According to G0W0@r2SCAN, Cu$_3$In$_2$ (P-3m1) has a τ$_e$ at 2 eV (G₀W₀) of 15.7 fs, a mean free path for inelastic scattering of 2 eV electrons at the G0W0 level of 18.3 nm, a mean free path for inelastic scattering of 5 eV electrons at the G0W0 level of 4.6 nm, a τ$_h$ at 2 eV (G₀W₀) of 18.1 fs and an inelastic scattering length of holes at 2 eV in the G0W0 approximation of 3.2 nm. According to r2SCAN, from the optical spectrum, Ruddlesden–Popper Sr$_3$Rh$_2$O$_7$ has a free-carrier plasma energy of 1.37 eV.